DFT-PBEsol run on B2NP (space group R3m) finished: bulk modulus K = 223 GPa
rMS-RPBEl run on BaSr2Al2MoO9 (space group P-3m1) finished: volume per atom = 12.0 Å³ per atom
DFT-r2SCAN run on FeIr2Cd3 intermetallic (space group P4/mmm) (remark: not the ground state) finished: average DOS within approximately ±0.2 eV of the Fermi level = 0.362 states/eV per atom, spin polarization ratio near the Fermi energy = -19.34 %, maximum atom-resolved spin moment = 3.153 μB
PET-MAD-S 1.6 (machine-learned potential) run on indium gallium antimonide (InGa2Sb3) (space group Cmc2_1) finished: lowest ω_opt(Γ) (< 0 if imaginary) = 36.33 1/cm, lattice thermal conductivity (κxx + κyy + κzz)/3 at 300 K = 12.25 W/m-K, isotopically pure lattice thermal conductivity κ_pure at 300 K, averaged over x, y and z = 12.35 W/m-K
GFN1-xTB (tight binding) run on InAl2P3 (space group Imm2), +2.4% biaxial strain in the (001) plane finished: strain energy per atom = 7.242 meV/atom, mean biaxial stress (tension positive) = 2.065 GPa
PET-MAD-S 1.6 (machine-learned potential) run on Hf3Ti3Mo2WCu3 (space group Imm2) finished: E_f = -0.06 eV/atom
DFT-PBEsol run on RbLi2PBr6 (space group R-3) finished: electron band mass = 0.77 m_0
PBEsol+DMFT run on SrZrPd2 (space group P4/mmm) finished: largest lasting magnetic moment of any d shell in the paramagnetic regime = 0.011 μB, max. instantaneous d moment = 0.692 μB, quasiparticle mass renormalization = 1.005